Calculations on the neutral point defect H<sub>i</sub> in NiAg<sub>2</sub>Al<sub>3</sub> in P4/mmm (24-atom cell) with LAK yield a density of states N(E) averaged over approximately E<sub>F</sub> ± 0.4 eV of 0.259 states/eV per atom.
Calculations on rock-salt NbC in Fm-3m with PBEsol yield a ΔE<sub>f</sub> of -0.64 eV per atom. Experimentally, NbC (Fm-3m) has a formation enthalpy of -141.4 kJ/mol, or -0.7328 eV/atom (cubic, 298 K).
Calculations on an ultrathin sheet of orthorhombic AgF<sub>2</sub> (2 layers) with r2SCAN yield an E<sub>vac</sub> − E<sub>F</sub> of 6.95 eV.
Calculations on the neutral point defect B<sub>i</sub> in C15b CaMgNi<sub>4</sub> (24-atom cell) with PBEsol yield a maximum atomic displacement in the host lattice of 0.449 Å.